Computed values

ωB97X-D3(BJ) run on the product complex of the gas-phase abstraction Rh(EtCp)(CO)2 + O → Rh(cyclo[C(CH2CH2)CHCHCHCH])(CO)2 + OH, triplet finished: entropy at 298 K and 1 bar relative to the separated reactants = -107.7 J/(mol K), Rh-O distance (additional bond between the two reactants) = 2.30 Å, Rh-O Mayer bond order (additional bond between the two reactants) = 0.64, total Hirshfeld charge on the first reactant's atoms = 0.44 e, net spin population on the first reactant's atoms = 1.65
ωB97X-D3(BJ) run on intermediate of the gas-phase reaction Ru(cyclo[CHCHCHCHN])(EtCp) + Si(CH3)(OSiH3)3 → Ru(cyclo[CHCHCHCHN])(CH3) + Si(OSiH3)3(cyclo[C(CH2CH3)CHCHCHCH]), singlet, whose only reacting bonds are the old Ru-C and the new Ru-C; second reactant: a molecular model of a methyl; surface modeled: a low-k organosilicate finished: entropy at 298 K and 1 bar relative to the separated reactants = -220.6 J/(mol K), Ru-Si distance (additional bond between the two reactants) = 2.32 Å, Ru-Si Mayer bond order (additional bond between the two reactants) = 0.78, C-Si distance (additional bond between the two reactants) = 2.68 Å, C-Si Mayer bond order (additional bond between the two reactants) = 0.20, total Hirshfeld charge on the first reactant's atoms = 0.34 e
ωB97X-D3(BJ) run on RC for the gas-phase protolysis MoO2F2 + HN(CH3)2 → MoO2(N(CH3)2)F + HF, singlet finished: entropy at 298 K and 1 bar relative to the separated reactants = -171.7 J/(mol K), total Hirshfeld charge on the first reactant's atoms = -0.28 e
ωB97X-D3(BJ) run on reactant complex of the gas-phase abstraction Ti(CH3)2Cp2 + OH → Ti(CH2)(CH3)Cp2 + H2O, doublet finished: entropy at 298 K and 1 bar relative to the separated reactants = -106.3 J/(mol K), total Hirshfeld charge on the first reactant's atoms = 0.06 e, net spin population on the first reactant's atoms = 0.00
ωB97X-D3(BJ) run on gas-phase MoH(O)2Cl + AlH3 ligand-exchange product complex before dissociation into MoH2(O)2 and AlH2Cl, singlet finished: entropy at 298 K and 1 bar relative to the separated reactants = -152.2 J/(mol K), O-Al distance (additional bond between the two reactants) = 1.81 Å, O-Al Mayer bond order (additional bond between the two reactants) = 0.77, total Hirshfeld charge on the first reactant's atoms = -0.03 e
ωB97X-D3(BJ) run on intermediate local minimum on the PES of the gas-phase insertion WF6 + SiHCl → W(SiHClF)F5, singlet, with both the old and the new bonds, off the path finished: entropy at 298 K and 1 bar relative to the separated reactants = -153.4 J/(mol K), W-H distance (additional bond between the two reactants) = 1.82 Å, W-H Mayer bond order (additional bond between the two reactants) = 0.54, total Hirshfeld charge on the first reactant's atoms = -0.08 e
ωB97X-D3(BJ) run on BBr3···(CH3)2NNH2 precursor complex on the gas-phase protolysis pathway to BBr2NHN(CH3)2 + HBr, singlet finished: entropy at 298 K and 1 bar relative to the separated reactants = -191.5 J/(mol K), total Hirshfeld charge on the first reactant's atoms = -0.37 e
ωB97X-D3(BJ) run on reactant complex of the gas-phase protolysis Sc(acac)3 + HI → Sc(acac)2I + Hacac, singlet; Hacac: acetylacetone (enol), acac: acetylacetonate finished: entropy at 298 K and 1 bar relative to the separated reactants = -159.9 J/(mol K), total Hirshfeld charge on the first reactant's atoms = 0.37 e
ωB97X-D3(BJ) run on gas-phase Nb(CH3)3Cl2 + BH3 ligand-exchange product complex before dissociation into NbH(CH3)2Cl2 and BH2CH3, singlet finished: entropy at 298 K and 1 bar relative to the separated reactants = -167.0 J/(mol K), Nb-B distance (additional bond between the two reactants) = 2.25 Å, Nb-B Mayer bond order (additional bond between the two reactants) = 0.64, Nb-H distance (shorter additional bond between the two reactants) = 1.96 Å, Nb-H Mayer bond order (shorter additional bond between the two reactants) = 0.33, Nb-H distance (longer additional bond between the two reactants) = 2.12 Å
ωB97X-D3(BJ) run on WCl5···Si(NH2)(OSiH3)3 reactant complex leading to W(NHSi(OSiH3)3)Cl4 and HCl in the gas phase, doublet; second reactant: a molecular model of an amino group on oxide; surface modeled: silicon oxynitride finished: entropy at 298 K and 1 bar relative to the separated reactants = -208.4 J/(mol K), total Hirshfeld charge on the first reactant's atoms = -0.11 e, net spin population on the first reactant's atoms = 0.98
ωB97X-D3(BJ) run on the reactant complex of the gas-phase abstraction Ga(C2H5)3 + CH3 → Ga(C2H4)(C2H5)2 + CH4, doublet finished: entropy at 298 K and 1 bar relative to the separated reactants = -128.8 J/(mol K), Ga-C distance (additional bond between the two reactants) = 2.55 Å, Ga-C Mayer bond order (additional bond between the two reactants) = 0.30, total Hirshfeld charge on the first reactant's atoms = -0.13 e, net spin population on the first reactant's atoms = 0.17
ωB97X-D3(BJ) run on the reactant complex of the gas-phase protolysis RhF6 + CH3SH → Rh(CH3S)F5 + HF, quartet finished: entropy at 298 K and 1 bar relative to the separated reactants = -127.2 J/(mol K), F-S distance (additional bond between the two reactants) = 2.34 Å, F-S Mayer bond order (additional bond between the two reactants) = 0.20, total Hirshfeld charge on the first reactant's atoms = -0.55 e, net spin population on the first reactant's atoms = 2.14
ωB97X-D3(BJ) run on product complex of the gas-phase abstraction Pt(CH3)3Cp + F → Pt(CH2)(CH3)2Cp + HF, doublet finished: entropy at 298 K and 1 bar relative to the separated reactants = -115.7 J/(mol K), total Hirshfeld charge on the first reactant's atoms = 0.26 e, net spin population on the first reactant's atoms = 0.96
ωB97X-D3(BJ) run on reactant complex of the gas-phase ligand exchange MoH2Cp2 + Al(N(CH3)2)3 → MoH(N(CH3)2)Cp2 + AlH(N(CH3)2)2, singlet finished: entropy at 298 K and 1 bar relative to the separated reactants = -181.4 J/(mol K), Mo-Al distance (additional bond between the two reactants) = 3.01 Å, Mo-Al Mayer bond order (additional bond between the two reactants) = 0.39, H-Al distance (additional bond between the two reactants) = 2.24 Å, H-Al Mayer bond order (additional bond between the two reactants) = 0.18, total Hirshfeld charge on the first reactant's atoms = 0.37 e
ωB97X-D3(BJ) run on the reactant complex of the gas-phase ligand exchange Mo((CH3)3CN)2Cl2 + BH3 → MoH((CH3)3CN)2Cl + BH2Cl, singlet finished: entropy at 298 K and 1 bar relative to the separated reactants = -168.5 J/(mol K), Mo-B distance (additional bond between the two reactants) = 2.50 Å, Mo-B Mayer bond order (additional bond between the two reactants) = 0.16, N-B distance (additional bond between the two reactants) = 1.58 Å, N-B Mayer bond order (additional bond between the two reactants) = 0.65, total Hirshfeld charge on the first reactant's atoms = 0.31 e
ωB97X-D3(BJ) run on gas-phase WBr5 + Al(CH3)2Cl ligand-exchange product complex before dissociation into WBr4Cl and Al(CH3)2Br, doublet finished: entropy at 298 K and 1 bar relative to the separated reactants = -194.0 J/(mol K), Br-Al distance (additional bond between the two reactants) = 2.45 Å, Br-Al Mayer bond order (additional bond between the two reactants) = 0.58, total Hirshfeld charge on the first reactant's atoms = 0.05 e, net spin population on the first reactant's atoms = 1.00
ωB97X-D3(BJ) run on product complex of the gas-phase protolysis MoHCp(CO)3 + N2H4 → MoH(NH2NH)(CO)3 + CpH, singlet finished: entropy at 298 K and 1 bar relative to the separated reactants = -161.3 J/(mol K), total Hirshfeld charge on the first reactant's atoms = 0.01 e
ωB97X-D3(BJ) run on reactant-side complex along the gas-phase abstraction path from AlF3 + GeH3 to AlF2 + GeH3F, doublet finished: entropy at 298 K and 1 bar relative to the separated reactants = -123.1 J/(mol K), Al-Ge distance (additional bond between the two reactants) = 2.79 Å, Al-Ge Mayer bond order (additional bond between the two reactants) = 0.37, total Hirshfeld charge on the first reactant's atoms = -0.26 e, net spin population on the first reactant's atoms = 0.29
ωB97X-D3(BJ) run on the reactant complex of the gas-phase protolysis SiH3N(CH3)2 + CH3C(O)OH → SiH2(N(CH3)2)(OC(CH3)(O)) + H2, singlet finished: entropy at 298 K and 1 bar relative to the separated reactants = -162.9 J/(mol K), total Hirshfeld charge on the first reactant's atoms = 0.10 e
ωB97X-D3(BJ) run on RhCl2F···HF precursor complex on the gas-phase protolysis pathway to RhClF2 + HCl, triplet finished: entropy at 298 K and 1 bar relative to the separated reactants = -131.3 J/(mol K), total Hirshfeld charge on the first reactant's atoms = -0.10 e, net spin population on the first reactant's atoms = 2.00
ωB97X-D3(BJ) run on product complex of the gas-phase ligand exchange Co(Me-amd)2 + Zn(C2H5)2 → Co(Me-amd)(C2H5) + Zn(Me-amd)(C2H5), quartet; Me-amd: N,N'-dimethylacetamidinate finished: entropy at 298 K and 1 bar relative to the separated reactants = -196.5 J/(mol K), N-Zn distance (additional bond between the two reactants) = 2.10 Å, N-Zn Mayer bond order (additional bond between the two reactants) = 0.33, total Hirshfeld charge on the first reactant's atoms = 0.11 e, net spin population on the first reactant's atoms = 2.86
ωB97X-D3(BJ) run on the product complex of the gas-phase ligand exchange PtH(CH3)2Cp + AlH3 → PtH2(CH3)Cp + AlH2(CH3), singlet finished: entropy at 298 K and 1 bar relative to the separated reactants = -149.9 J/(mol K), Pt-Al distance (additional bond between the two reactants) = 2.83 Å, Pt-Al Mayer bond order (additional bond between the two reactants) = 0.27, total Hirshfeld charge on the first reactant's atoms = 0.13 e
ωB97X-D3(BJ) run on intermediate species in the vapor-phase ligand exchange of Sc(CH3)2Br with Al(CH3)3 producing Sc(CH3)3 and Al(CH3)2Br, singlet, with both the old and the new bonds finished: entropy at 298 K and 1 bar relative to the separated reactants = -190.7 J/(mol K), total Hirshfeld charge on the first reactant's atoms = -0.01 e
ωB97X-D3(BJ) run on reactant complex of the gas-phase ligand exchange YCp3 + Al(CH3)3 → Y(CH3)Cp2 + Al(CH3)2Cp, singlet finished: entropy at 298 K and 1 bar relative to the separated reactants = -160.8 J/(mol K), total Hirshfeld charge on the first reactant's atoms = 0.26 e